formula  space group  system  method  remark  result
LuOs2Si2  I4/mmm  r2SCAN structure  PBEsol  -  ρ₀λ product along a (constant mean free path approximation) 13.1 ×10⁻¹⁶ Ω m²; ρλ along the c axis at constant λ 9.47 ×10⁻¹⁶ Ω m²; resistivity-mean free path product ρλ in the constant-λ approximation (from the orientationally averaged conductivity) 11.6 ×10⁻¹⁶ Ω m²
regular Hf-O bond near the interface of amorphous HfO2 on monolayer WSe2  -  2.4 Å into the amorphous HfO2 from interface 1, total charge 0, reaction: Hf-O + H2O → Hf-OH + H-O  HSE06+D3(BJ)  one path at one site in one model; the end is hardly a minimum; the products have a lower arrangement; not checked against measurements  activation energy of the reverse reaction 0.02 eV; ΔE_rxn 1.01 eV
a-InGaZnO4 (cooling rate 3 K/ps)  -  O atom (bonded to 1 In, 1 Ga and 1 Zn; 3.57 Å from the defect) at interstitial H (charge +1; as a hydroxyl; nearest metals Zn at 2.3 Å, In at 2.7 Å, In at 2.7 Å, In at 2.8 Å and Zn at 3.0 Å)  LAK on r²SCAN geometries  such values missed their lab check; a learned potential made the glass  ¹⁷O quadrupole coupling constant (C_Q) 4.30 MHz
reaction HfFCl⁺(g) → HfCl(g) + F⁺(g)  -  -  ωB97M-V//ωB97X-D3(BJ)  not checked against measurements  dissociation energy at 0 K 16.59 eV
wurtzite ZnO  -  N–vacancy complex (N_{O}–V_{O}), charge 0, spin 1/2, about Cs symmetry, nucleus: O with 4 Zn at 1.95 to 1.99 Å, 1.95 Å from the atom with the most spin, mean of 2 alike  r²SCAN on HSE06 geometries  this charge is never the stable one  eQV_zz/h at the ¹⁷O nucleus -0.74 MHz; net spin within the atom's Voronoi cell 0.029 electrons
breaking of the Si-O bond in a cluster model of SiO2, SiF3-OSiH3, on reaction with HF in the aqueous phase  -  1 M etchant, 3 more waters treated explicitly, associative channel  ωB97M-V/C-PCM//B3LYP-D4  this method missed its lab check  ΔG‡ of TS4 measured from the separated reactants at 25 °C (Si–O scission and H transfer) 42.5 kJ/mol; ΔG(separated reactants → product complex) at 25 °C 7.7 kJ/mol
C  Fd-3m  vacancy of C, net spin 3 μB at charge -1 and 2 μB at charge -2  HISS  such barriers missed their lab check, and real ones can be far lower  Marcus barrier height for electron trapping at the defect with charge -1 0.81 eV
SiH2I2–MoSi2(110) adsorption system (tetragonal substrate, molybdenum/silicon surface termination)  -  -  rev-vdW-DF2  this method missed its lab check  adsorbate binding energy (negative = attractive) -2.84 eV; formation energy taking HI(g), SiH4(g) and H2(g) as reference states -4.18 eV